DFT results

compound  symmetry  case  method  magnetic moment [μB/atom]
orthorhombic Fe9PtSn2  Cmmm  uniaxially strained by +2.4% along [100]  PBEsol  1.8